Q: What does PBEsol give for aluminum at the zinc position in NbPd5Zn intermetallic (P4/mmm) (substitution level 1/4)?
A: The density of states within about 0.4 eV of the Fermi level is 0.221 states/eV per atom.

Task: estimate the LDA result for arsenic at the indium position in indium(II) telluride (InTe) (Fm-3m) (x_As = 12.5%).
Answer: density of states within about 0.4 eV of the Fermi level 0.441 states/eV per atom

Task: estimate the r2SCAN+rVV10+SOC result for NbW3S6Se2 (P3m1).
Answer: density of states within about 0.4 eV of the Fermi level 0.206 states/eV per atom

Task: estimate the PBEsol result for a neutral missing germanium atom (site 1 of 2) in Y6Ge3Se2Te (C2/m) (36-atom host supercell).
Answer: density of states within about 0.4 eV of the Fermi level 0.264 states/eV per atom

Q: What does PBEsol+SOC give for iridium at the manganese position (next to 8 Mn) in trimanganese silicide (Mn3Si) (Fm-3m) (x_Ir = 16.7%)?
A: The density of states within about 0.4 eV of the Fermi level is 0.943 states/eV per atom, the net spin moment of the cell is 6.936 μB, the largest spin moment on one atom is 1.582 μB and the largest orbital moment on one atom, in size is 0.029 μB.

Q: What does r2SCAN give for ordered Hf2Mo0.5W0.5Si2 (P4/m)?
A: The density of states within about 0.4 eV of the Fermi level is 0.317 states/eV per atom, the shear modulus (Hill average) is 121.6 GPa, the Young's modulus (Hill average) is 299.8 GPa, the energy of mixing from Hf2WSi2 and Hf2MoSi2 in the P4/mbm structure is -0.189 meV/atom, the Poisson's ratio (Hill average) is 0.233 and the longitudinal speed of sound in a polycrystal is 5.608 km/s.

Q: What does HSE06 give for ordered PtSe1.2Te0.8 (P-1)?
A: The density of states within about 0.4 eV of the Fermi level is 0.226 states/eV per atom.

Task: estimate the r2SCAN result for copper at the zinc position (site 2 of 3) in Ba2Zn4AlSn3 intermetallic (C222) (substitution level 1/12).
Answer: density of states within about 0.4 eV of the Fermi level 0.301 states/eV per atom